Hf4Al3 [P6/mmm, no. 191] / r2SCAN / line resistivity at 8 nm linewidth and 300 K (square cross-section, r2SCAN): 19.0 micro-ohm cm
Y2InAl [Fm-3m] / r2SCAN / line resistivity at 8 nm linewidth and 300 K (square cross-section, r2SCAN): 52.4 micro-ohm cm